Simulation summary

α-Al2O3 [R-3c], Cl on O's site next to Hf on Al's site, charge +1, spin 1/2, about C1 symmetry, nucleus: Al with 6 O at 1.81 to 1.99 Å, 3.19 Å from the atom with the most spin
functional: HSE
remark: the isotropic part lacks core polarization
isotropic hyperfine parameter a for ²⁷Al: 15.0 MHz
²⁷Al dipolar hyperfine coupling b (A∥ = a_iso + 2b): 0.77 MHz